DFT results

crystal	space group	method	E_form [eV/atom]	experimental value
AlP	Pbca, #61	r2SCANh	-0.69	AlP (F-43m): formation enthalpy -39.8 kcal/mol (298 K)
Li2GeF6	P4_2/mnm, #136	PBE	-2.72	-